Calculated properties

According to vdW-DF, monoclinic ScPO4 (scandium(III) phosphate) (P2/c) (remark: doubtful: it includes the strain energy of another functional's geometry) has a formation energy of -2.55 eV/atom.